Co2Rh5Pt [I4/mmm] was studied in DFT-PBEsol, where its density of states within about 0.2 eV of the Fermi energy equals 1.301 states/eV per atom, its electron spin polarization in an energy window around EF equals -14.73 %, its maximum atom-resolved spin moment equals 1.859 Bohr magnetons, its magnetocrystalline anisotropy energy (MAE, easy axis positive) equals -0.055 meV per atom, its volumetric magnetocrystalline anisotropy Kmc (positive for easy axis, negative for easy plane) equals -0.679 MJ/m³ and its orbital magnetic moment of the most magnetic element equals 0.072 Bohr magnetons.